## diamond cubic Si in Fd-3m, Ag on Si's site, charge -1, spin 1, about C3v symmetry, nucleus: Si with 4 Si at 2.35 to 2.36 Å, 6.02 Å from the atom with the most spin, mean of 3 alike
DD-PBE0 on HSE06 geometries results
remark: the ground state is unsure
local spin population from Voronoi analysis: 0.020 electrons

## α-quartz silicon(IV) oxide in P3₂21, #154, complex formed by substitutional fluorine on the oxygen site and substitutional phosphorus on the silicon site, charge +1, spin 1/2, about C1 symmetry, nucleus: F with 1 Si at 1.59 Å, part of the defect, 2.87 Å from the atom with the most spin
HSE06 results
remark: this charge is never the stable one
local spin population from Voronoi analysis: 0.001 electrons

## beta-Si3N4 in P63/m, Y on Si's site, charge 0, spin 1/2, about Cs symmetry, nucleus: Si with 4 N at 1.73 to 1.75 Å, 3.32 Å from the atom with the most spin, mean of 4 alike
HSE06 results
local spin population from Voronoi analysis: 0.000 electrons
p-orbital spin population in the atom's PAW sphere: -0.001 electrons
d-orbital spin population in the atom's PAW sphere: 0.001 electrons

## m-hafnium(IV) oxide, complex formed by substitutional indium on the hafnium site and an oxygen monovacancy, charge 0, spin 1/2, on the O site with 3 Hf at a mean 2.08 Å, about C1 symmetry, nucleus: Hf with 6 O at 1.99 to 2.22 Å, 3.26 Å from the atom with the most spin
PBEsol on HSE06 geometries results
remark: this charge is never the stable one
local spin population from Voronoi analysis: 0.099 electrons

## 4H-carborundum, complex formed by substitutional nitrogen on the carbon site and a silicon monovacancy, 4H polytype, charge 0, spin 3/2, on the hexagonal site of C and the quasi-cubic site of Si, about Cs symmetry, nucleus: Si with 4 C at 1.85 to 1.89 Å, 1.85 Å from the atom with the most spin, mean of 4 alike
PBEsol on HSE06 geometries results
remark: a state with opposed spins is lower; not HSE06's ground state
local spin population from Voronoi analysis: 0.017 electrons

## anatase (titanium(IV) oxide), substitutional copper on the titanium site, charge -1, spin 1, about D2d symmetry, nucleus: Ti with 6 O at 1.90 to 2.01 Å, 3.01 Å from the atom with the most spin, mean of 4 alike
HSE06 results
local spin population from Voronoi analysis: -0.004 electrons
site-projected net spin of s character (PAW sphere): -0.001 electrons
d-orbital spin population in the atom's PAW sphere: -0.005 electrons

## sinoite (disilicon dinitride oxide), substitutional carbon on the nitrogen site, charge 0, spin 1/2, about C1 symmetry, nucleus: Si with 1 O at 1.62 Å and 3 N at 1.71 to 1.73 Å, 4.42 Å from the atom with the most spin
r²SCAN on HSE06 geometries results
local spin population from Voronoi analysis: 0.002 electrons